1. Sn2ZnO3, 2D sheet, +2% biaxial strain in its plane: PET-OMAD-S (machine-learned potential) (remark: without LO-TO splitting) highest Γ-point phonon frequency 507 1/cm
2. VAl3O6 in R3, no. 146: PET-OMat-S (machine-learned potential) (remark: without LO-TO splitting) highest Γ-point phonon frequency 694 1/cm
3. MoSeTe in R3m: PET-OMat-S+D3(BJ) (machine-learned potential) (remark: without LO-TO splitting) highest Γ-point phonon frequency 322 1/cm
4. Au4OS in P-43m, no. 215: PBEsol (remark: without LO-TO splitting) highest Γ-point phonon frequency 541 1/cm